Computed values

Calculations on an 8-layer stack of WSe2 in AbA BcB CaC AbA BcB CaC AbA BcB stacking (sites lettered from the bottom, anions in capitals) with optB86b-vdW (remark: not checked against measurements) yield a spacing between the facing atomic planes of layers 7 and 8 (from the bottom) of 3.198 Å.
Calculations on an 8-layer stack of H-MoTe2 in AbA BcB CaC AbA BcB CaC AbA BcB stacking (sites lettered from the bottom, anions in capitals) with rev-vdW-DF2 (remark: not checked against measurements) yield a spacing between the facing atomic planes of layers 7 and 8 (from the bottom) of 3.443 Å.